W(110) (clean surface), surface W atom (bonded to 10 W, and to C of the adsorbate; 0.1 Å below the adsorbate-free surface's top heavy atom; one of 2 alike) beside intact adsorbed RuCpEt(CO)2, adsorbate coverage of 0.88 per nm² by PBEsol ΔSCF on r²SCAN+rVV10 geometries (remark: its lab check passed, but had no case like this) → core-level W 4f7/2 binding energy (from the Fermi level, calibrated to one measured line) 31.00 eV, core-level W 4f7/2 binding-energy shift (relative to the substrate's own line) -0.40 eV